Q: What does MS2 give for the Li-Rh-Al compound LiRhAl2 (Fm-3m) (remark: doubtful: it includes the strain energy of another functional's geometry)?
A: The formation energy from the elements is -0.67 eV atom⁻¹.

Q: What does LDA give for Ge1 O6 Pb2 Zr1 (Pmm2) (remark: doubtful: it includes the strain energy of another functional's geometry)?
A: The formation energy from the elements is -2.29 eV atom⁻¹.

Q: What does PBE+U give for the europium scandium oxide Eu2Sc2O5 (Ima2)?
A: The formation energy from the elements is -3.56 eV atom⁻¹.

Task: estimate the LDA result for the Fe-Co-Pd-Ni compound Fe4CoPd2Ni (R3m).
Answer: formation energy from the elements 0.16 eV atom⁻¹

Q: What does PBE+U give for Li2Ni2MnO6 (C2)?
A: The formation energy from the elements is -1.61 eV atom⁻¹.

Task: estimate the PBEsol result for the gallium aluminum nitride Ga2AlN3 (P3m1) (P3m1 order with 17% unlike pairs).
Answer: formation energy from the elements -0.90 eV atom⁻¹

Task: estimate the LDA result for the potassium gold sulfide KAuS5 (Ibam) (remark: doubtful: it relaxed to a cell whose proportions differ from the given one's by over 8%).
Answer: formation energy from the elements -0.49 eV atom⁻¹

Q: What does PBE give for C1 Si1 (P-6m2) (started as P-6m2) (remark: doubtful: it includes the strain energy of another functional's geometry)?
A: The formation energy from the elements is 0.23 eV atom⁻¹.
As measured, C1 Si1 (cubic, beta, F-43m) has a formation enthalpy of -65.3 kJ/mol (298.15 K).

Q: What does BLYP give for the indium gallium nitride In2GaN3 (P3m1) (remark: doubtful: it includes the strain energy of another functional's geometry)?
A: The formation energy from the elements is -0.08 eV atom⁻¹.

Task: estimate the optB88-vdW result for CuAl3 (C2/m).
Answer: formation energy from the elements -0.06 eV atom⁻¹

Q: What does PBEsol give for the niobium tungsten oxide Nb2WO6 (P4_2/mnm)?
A: The formation energy from the elements is -2.42 eV atom⁻¹.

Q: What does BLYP give for the sodium lanthanum lead oxide NaLaPb2O6 (I-42m)?
A: The formation energy from the elements is -1.58 eV atom⁻¹.